Calculated properties

formula; space group; theory; total magnetic moment per atom [μB/atom]
Ga3 Si6 Tc5 Zn1; P1; r²SCAN; 0.0